DFT (PBEsol) run on ScAlPb4Nb2O12 (space group Amm2) (remark: doubtful) finished: average electron effective mass = 0.92 mₑ
r²SCAN+rVV10 run on SnPtS2Se2 (space group Pm) finished: average electron effective mass = 0.45 mₑ
DFT-LDA run on BaSrPb2O6 (space group Imm2) finished: average electron effective mass = 0.43 mₑ
DFT (PBE) run on Bi2InGaO6 (space group R3) finished: average electron effective mass = 0.46 mₑ